Simulation summary

[DFT (r2SCAN)] aluminium selenide (Pnma, No. 62): shortest Al–Se distance = 2.38 Å
[r²SCAN+U] MgMnP2O7 (P-1, No. 2): rate of change of the band gap with pressure = 4.2 meV/GPa, calculated band-gap deformation potential dE_g/d ln V = -0.50 eV, calculated rate of change of the minimum vertical gap with the natural logarithm of volume = -0.47 eV, d(log moment)/d(log volume) = 0.01, bulk modulus (K) = 120 GPa
[DFT (r2SCAN)] BaTm2ZnO5 (Pnma): electron density-of-states effective mass = 0.81 mₑ, electron effective density of states (Nc) at 300 K = 1.8e+19 per cm³, gap to the next-higher conduction band = 0.04 eV, hole effective mass = 1.1 mₑ, m_h* (DOS) = 1.8 mₑ, N_v at 300 K = 6.1e+19 per cm³
[DFT (r2SCAN)] NiRhGa2 (P4/mmm): Bader volume averaged over Ni sites = 12.1 Å³, Bader volume averaged over Rh sites = 16.2 Å³, Bader volume averaged over Ga sites = 11.3 Å³
[r²SCAN+U+rVV10] NiMn2O8 (P-3, No. 147): hole effective mass in the ab plane = 1.7 mₑ, c-axis hole mass m_h,c = 12 mₑ
[DFT (r2SCAN)] CsRb3Cd2Pb2 (Pm, No. 6): per-atom electron population of the occupied Pb(6s) states = 1.8, VBM-referenced center of mass of the occupied Pb 6s partial DOS = -7.93 eV, per-atom electron population of the occupied Pb(6p) states = 3.9, VBM-referenced center of mass of the occupied Pb 6p partial DOS = -0.93 eV
[DFT (r2SCAN)] Sc3MnAl3Ge2 (P-62m, No. 189): density of electronic states at ε_F = 0.48 per eV per atom
[DFT (r2SCAN)] RbCo2Se3 (Cmcm, No. 63): per-atom electron population of the occupied Rb(4p) states = 6.0, normalized first moment of the occupied Rb 4p projected density of states about E_F = -11.33 eV, per-atom electron population of the occupied Co(3d) states = 7.5, normalized first moment of the occupied Co 3d projected density of states about E_F = -3.12 eV, per-atom electron population of the occupied Se(4p) states = 4.7, normalized first moment of the occupied Se 4p projected density of states about E_F = -3.18 eV
[r²SCAN+rVV10] C14H8CuN8 (Cc): Bader volume averaged over Cu sites = 10.3 Å³, Bader volume averaged over C sites = 9.4 Å³, Bader volume averaged over N sites = 17.5 Å³, Bader volume averaged over H sites = 5.9 Å³
[r²SCAN with spin–orbit coupling] silicon clathrate V: spin splitting ΔE_VB = 0.00 meV, spin-splitting parameter α of the valence band = 0.00 eV Å, magnitude of the conduction-band spin splitting = 0.00 meV, spin-splitting coefficient α_CB = 0.00 eV Å
[r²SCAN+rVV10] FrYTe2 (R-3m, No. 166): Fr-site V_zz = -28.5 ×10²¹ V/m², (V_xx − V_yy)/V_zz at the Fr site = 0.00, Y-site V_zz = 0.41 ×10²¹ V/m², (V_xx − V_yy)/V_zz at the Y site = 0.00, Te-site V_zz = -0.50 ×10²¹ V/m², (V_xx − V_yy)/V_zz at the Te site = 0.00
[r²SCAN+rVV10] Sn4Bi (R-3m): interband contribution to ε_2 at 3 eV = 10, interband contribution to ε_2 at 5 eV = 1.3